thermal ALD of CoSi on Co/Si-terminated CoSi(100) from CoCl2, then SiH2I2 (doses: 10 Pa for 2 s then 100 Pa for 10 s, with 5 s purges) was studied in a mean-field microkinetic model on RPBE//rev-vdW-DF2 (worse than guessing on published processes) (remark: this model missed its lab check; growth from the precursor alone may be false; some by-products' volatility is assumed; self-limited growth, off the film's composition; the amount may depend on the film's assumed reach), where its net growth per cycle (GPC) of Co at 400 °C equals 23 atoms/nm² and its net growth per cycle (GPC) of Si at 400 °C equals 46 atoms/nm². Within a mean-field microkinetic model on rev-vdW-DF2 (worse than guessing on published processes), thermal ALD of CoSi2 on Si-terminated CoSi2(111) from CoCp(CO)2, then SiH2Cl2 (doses: 10 Pa for 2 s then 100 Pa for 10 s, with 5 s purges) (remark: this model missed its lab check; growth from the precursor alone may be false; the model has no sink for the precursor's carbon, so any that stays limits growth; some by-products' volatility is assumed; self-limited growth, with solid C favoured) is found to have a net growth per cycle (GPC) of Co at 400 °C of 0.19 atoms/nm² and a net growth per cycle (GPC) of Si at 400 °C of 0.36 atoms/nm².